Computed values

crystal  space group  method  DOS(E_F) [per eV per atom]
Zr2WPt  P4/mmm  r²SCAN  0.61
Mg2 Pd5 Si1  Pbam  r²SCAN  0.21